Simulation summary

## 6H-cadmium iodide [P3m1], Se_{I} (site 3 of 6), 16.7% Se substitution
LDA results
net spin magnetization integrated over the cell: 1 μ_B
largest atomic spin magnetic moment: 0.433 μ_B

## Ga2ScInO6 [R3], neutral Vac_{In}, 40-site supercell
PBEsol results
net spin magnetization integrated over the cell: 3 μ_B
largest atomic spin magnetic moment: 0.389 μ_B

## TiSn2S6 [P-3m1], Ta_{Ti}, 1 of 4 replaced
LAK results
remark: doubtful
net spin magnetization integrated over the cell: 1 μ_B

## InGaSSe [P3m1], Sb_{S} (next to 3 Ga), 12.5% Sb substitution
LDA results
remark: doubtful: the moment doesn't fit the electron count, so bands are partly filled on this k-mesh
net spin magnetization integrated over the cell: 0.550 μ_B
largest atomic spin magnetic moment: 0.060 μ_B

## zinc diselenite [Pbcn], N_{O} (site 1 of 3), 1 of 20 replaced
PBE+D3(BJ) results
net spin magnetization integrated over the cell: 1 μ_B
largest atomic spin magnetic moment: 0.338 μ_B

## ordered Mg0.5Zn0.5O [R-3m], neutral Vac_{Mg}, 64-site supercell
r2SCAN results
remark: doubtful
net spin magnetization integrated over the cell: 2 μ_B

## InGa3Se3S [P3m1], As_{Se} (site 3 of 3), 1 of 12 replaced
PBE+D3 results
remark: doubtful
net spin magnetization integrated over the cell: 0.426 μ_B
largest atomic spin magnetic moment: 0.095 μ_B

## Bi2FeAlO6 [R3], Pb_{Fe}, 1 of 4 replaced
PBE results
remark: not the ground state
net spin magnetization integrated over the cell: 14 μ_B
largest atomic spin magnetic moment: 4.028 μ_B

## SnGe3Si2N8 [Pm], Ga_{Ge} (site 2 of 3), 1 of 6 replaced
PBEsol+D3 results
remark: doubtful: the moment doesn't fit the electron count, so bands are partly filled on this k-mesh
net spin magnetization integrated over the cell: 0.579 μ_B
largest atomic spin magnetic moment: 0.070 μ_B

## Sn2GeSiO8 [Cmm2], Bi_{Sn} (site 2 of 2), 1 of 4 replaced
LDA results
remark: doubtful
net spin magnetization integrated over the cell: 0.253 μ_B
largest atomic spin magnetic moment: 0.082 μ_B

## InAlN2 [P3m1], neutral Al vacancy, under +1.6% of biaxial strain in the (0001) plane (on the ordered crystal's own axes), 36-atom cell
AM05 results
net spin magnetization integrated over the cell: 2.946 μ_B
largest atomic spin magnetic moment: 0.578 μ_B

## CrAl3O6 [R3], neutral Vac_{Al} (site 3 of 3), 40-site supercell
PBE results
net spin magnetization integrated over the cell: 8.999 μ_B
largest atomic spin magnetic moment: 2.729 μ_B

## SnSi2N4 [P21/m], B_{Si} (site 2 of 2), 1 of 8 replaced
PBEsol results
remark: doubtful: the moment doesn't fit the electron count, so bands are partly filled on this k-mesh
net spin magnetization integrated over the cell: 0.626 μ_B
largest atomic spin magnetic moment: 0.123 μ_B

## Mo2SSe3 [P-6m2], I substituting for Se (site 1 of 3), 16.7% I
HSE06 results
remark: doubtful
net spin magnetization integrated over the cell: 0.040 μ_B
largest atomic spin magnetic moment: 0.030 μ_B

## Hf2ZrTiO8 [Pm], Nb_{Hf} (site 1 of 2), 1 of 4 replaced
revPBE results
net spin magnetization integrated over the cell: 1 μ_B
largest atomic spin magnetic moment: 0.402 μ_B

## ordered MoSe1.5Te0.5 [P3m1], Bi_{Se} (site 2 of 3), 1 of 12 replaced
LDA results
remark: doubtful
net spin magnetization integrated over the cell: 0.003 μ_B
largest atomic spin magnetic moment: 0.000 μ_B

## GaAl3P2As2 [Pm], Sn_{Ga}, 1 of 4 replaced
r2SCAN results
remark: doubtful
net spin magnetization integrated over the cell: 0.029 μ_B
largest atomic spin magnetic moment: 0.004 μ_B

## In2Ga2SSe3 [P3m1], Pb_{Ga} (next to 1 In and 3 Se), (0001) biaxial strain ε∥ = +1% (ordered-cell indexing), 1 of 8 sublattice sites
r²SCAN+rVV10 results
remark: doubtful: the moment doesn't fit the electron count, so bands are partly filled on this k-mesh
net spin magnetization integrated over the cell: 0.607 μ_B
largest atomic spin magnetic moment: 0.061 μ_B

## LiGaSiO4 [C2/m], neutral Vac_{Li}, 28-site supercell
r2SCAN results
net spin magnetization integrated over the cell: 0.999 μ_B
largest atomic spin magnetic moment: 0.163 μ_B

## ScInSi2O7 [C2], Zn_{In}, 1 of 4 replaced
PBE results
net spin magnetization integrated over the cell: 1 μ_B
largest atomic spin magnetic moment: 0.111 μ_B

## alpha-LiGaO2 [R-3m], N substituting for O, 1 in 14
WC results
net spin magnetization integrated over the cell: 1 μ_B
largest atomic spin magnetic moment: 0.529 μ_B

## ordered HgSe0.75Te0.25 [P3m1], Ag_{Hg} (site 1 of 4), 1 of 16 replaced
PBEsol0 results
remark: doubtful
net spin magnetization integrated over the cell: 0.007 μ_B
largest atomic spin magnetic moment: 0.001 μ_B

## RhCuAl4 [I422], Mn_{Cu}, 1 of 4 replaced
PBE results
remark: doubtful
net spin magnetization integrated over the cell: 1.722 μ_B

## vacancy-ordered double perovskite rubidium hexachlorotitanate, W_{Ti}, 1 of 4 replaced
PBE results
net spin magnetization integrated over the cell: 1.997 μ_B
largest atomic spin magnetic moment: 1.400 μ_B

## Na2HCl [C2/m], O substituting for Cl, under +0.5% of biaxial strain in the (10-10) plane ({211} on the underlying cubic axes), 1 in 9
PBE results
net spin magnetization integrated over the cell: 0.999 μ_B
largest atomic spin magnetic moment: 0.647 μ_B

## ordered Si1.5Ge1.5N4 [Cc], C_{N} (site 4 of 8), 1 of 16 replaced
PBEsol+D3 results
remark: doubtful
net spin magnetization integrated over the cell: 0.500 μ_B
largest atomic spin magnetic moment: 0.272 μ_B

## VSeO4 [P21/c], Cl_{O} (next to 1 Se and 1 V), 6.25% Cl substitution
PBEsol results
net spin magnetization integrated over the cell: 5 μ_B
largest atomic spin magnetic moment: 0.932 μ_B

## In2AlPAs2 [Cm], Fe_{Al}, 16.7% Fe substitution
PBE results
net spin magnetization integrated over the cell: 5 μ_B
largest atomic spin magnetic moment: 3.339 μ_B

## Cs4PdPtC4 [P-3m1], Cu substituting for Pd, 1 in 4
HSE06 results
remark: doubtful
net spin magnetization integrated over the cell: 1 μ_B

## Cs2LiLuCl6 [Fm-3m], Ce_{Lu}, 1 of 4 replaced
SCAN results
net spin magnetization integrated over the cell: 1 μ_B
largest atomic spin magnetic moment: 0.949 μ_B

## ordered Sn0.5Si0.5O2 [Cmmm], Bi_{Sn}, +1% biaxial strain in the (001) plane ({001} in the parent tetragonal cell), 1/4 doping
PBE results
remark: doubtful
net spin magnetization integrated over the cell: 0.218 μ_B
largest atomic spin magnetic moment: 0.051 μ_B

## GeSi11 [P3m1], neutral Vac_{Si} (site 10 of 11), 36-site supercell
PBE results
remark: doubtful
net spin magnetization integrated over the cell: 0.123 μ_B
largest atomic spin magnetic moment: 0.024 μ_B